Computed values

[r²SCAN] Na2CaPbO4 [P2/c], species: H2O: −ΔE_rxn for H2O uptake = 1.16 eV per molecule, relative mass taken up as H2O in the first step = 5.0 %